Simulation summary

HSE06 hybrid DFT predicts that PbSn(PO4)2 (P21/c) has a calculated smallest direct gap of 5.80 eV and a calculated band-gap energy (incl. SOC) of 5.51 eV.
r2SCAN+rVV10 gives the (001) surface plane of rubidium calcium zirconium oxide (Rb2CaZrO4) (Pbcm) an ionization potential (semilocal DFT) of 1.54 eV and an electron affinity E_ea calculated with a semilocal XC functional of -2.83 eV.
DFT (PBEsol) predicts that scandium cobalt aluminum telluride (Sc3Co3Al2Te) (P4/nmm) has a formation energy of -0.64 eV per atom.
HSE06 hybrid DFT gives LaLuO3 (Pnma) a total magnetic moment per atom of 0.00 μ_B/atom.
r2SCAN meta-GGA predicts that the (101) surface plane of iron platinum boride (Fe2PtB2) (Cmmm) has a surface energy σ of 1.82 J/m².
HSE06 hybrid DFT gives strontium zinc iridium oxide (Sr2ZnIrO6) (I4/m) a calculated bandgap energy of 1.73 eV.
r2SCAN meta-GGA gives V2O5 (vanadia) (P-3m1) a formation energy of -2.42 eV per atom. As measured, V2O5 (Pmmn) has a formation enthalpy of -373 kcal/mol, or -2.311 eV/atom (298 K).
r2SCAN meta-GGA predicts that Cu1 K1 S1 Se3 Ti1 Zn1 (P1) has a volume per atom of 27.7 Å^3/atom.
r2SCAN meta-GGA gives Sr3Al2Mo3O6N6 (Ia-3) a volume per atom of 13.2 Å^3/atom.
r2SCAN meta-GGA predicts that calcium hafnium titanium oxide (Ca2HfTiO6) (P21/c) has a B_0 of 179 GPa.
r2SCAN+U predicts that the neutral O vacancy (V_{O}) in Co3 O12 Sc2 Si3 (Ia-3d) has a M_tot(with vacancy) − M_tot(pristine) of 0.00 μ_B.
r2SCAN+rVV10 predicts that Se1 Te2 (P63mc) has a calculated density of 6.07 g/cm^3, a ΔE vs. competing phases of 56 meV per atom and an E_coh of 2.53 eV per atom.
r2SCAN meta-GGA gives copper aluminum antimonide (Cu24Al7Sb) (Imm2) an elastic shear modulus of 56 GPa and a Young modulus of 148 GPa.
r2SCAN meta-GGA predicts that potassium silver oxide (KAg3O4) (Pm-3n) has a B_0 of 126 GPa.
r2SCAN+rVV10 predicts that indium gallium sulfide (InGaS3) (P3c1) has a formation energy of -0.77 eV per atom.
r2SCAN meta-GGA gives YCu2ScS4 (P2/m) a volume per atom of 19.5 Å^3/atom.